Computed values

1. monoclinic HfO2 [P21/c], Ti on Hf's site next to interstitial F, in its lowest form at each charge: r²SCAN (remark: the pair may not be bound; the supercell may bias an open shell's anisotropy; not checked against measurements) biaxial strain coefficient of the formation energy ((001) plane, tensile strain positive) in charge state -3, Fermi energy at the valence-band maximum -69 meV/%, strain derivative of the defect formation energy under uniaxial tension along [100], charge state -3, Fermi level at the VBM -116 meV/%
2. theta-Al₂O₃, F_O-V_Al complex, in its lowest form at each charge: DD-r2SCAN (remark: the supercell may bias an open shell's anisotropy; not checked against measurements) rate of change of formation energy with (001) in-plane biaxial tensile strain at charge 0 111 meV/%, strain coefficient of the formation energy for uniaxial stress along [100], tension positive, charge state q = 0 -35 meV/%